Calculated properties

| Crystal | Symmetry | Case | Theory | Remark | Result |
|---|---|---|---|---|---|
| Zr3Ca2O8 | No. 166 | - | r²SCAN | - | K0 121 GPa |
| ZnSBr2 | No. 5 | - | r²SCAN | - | ΔHf -0.8 eV per atom |
| Tm2O2(CN2) | P-3m1 | (10-11) surface | band alignment in G0W0 (on r2SCAN's bands) | 4f levels left out | ionisation energy of the most stable surface (G₀W₀) 7.41 eV; one-shot GW electron affinity at the most stable facet 1.31 eV |
| Y2Sr2As3 | No. 166 | - | optB86b-vdW | - | ΔHf -1.3 eV per atom |
| HfCrCuS4 | No. 74 | - | r²SCAN | - | K0 92 GPa |
| Ir2NiCo3 | No. 6 | - | r²SCAN | - | ΔHf 0.0 eV per atom |
| TiZrN2 | No. 227 | - | r²SCAN | - | shear elastic modulus 168 GPa; Young modulus 418 GPa |
| ScSbO4 | P2/c | - | r2SCAN+rVV10, averaged at 300 K | - | average hole effective mass 2.95 mₑ |
| PbCaS2 | No. 227 | - | HSE | - | calculated VBM–CBM gap 2.8 eV |
| Zn23CuO24 | No. 65 | (100) surface | r²SCAN | - | γ_surf 0.8 J/m² |
| In2GeTe6 | No. 15 | (021) surface | r2SCAN+rVV10 | - | γ_surf 0.2 J/m² |
| Y2Ca5O8 | No. 71 | - | r²SCAN | - | shear elastic modulus 73 GPa; Young modulus 179 GPa |
| Al2HfLi | No. 225 | (210) surface | GGA-PBEsol | - | γ_surf 1.4 J/m² |
| Ba2BiGaO6 | Fm-3m | start: HSE06 | G0W0 from HSE06 | - | lowest direct QP gap from one-shot GW starting from HSE06 0.90 eV; minimum direct gap minus fundamental gap (G0W0 on HSE06) 0.00 eV |
| Be2La2O5 | No. 15 | - | PBEsol, at the ground state's structure | - | estimated energy of the trivalent cerium 5d state below the bottom of the conduction band 0.35 eV |
| CuNiSb2 | No. 164 | (10-11) surface, NM calculation | r²SCAN | - | electron work function 4.5 eV |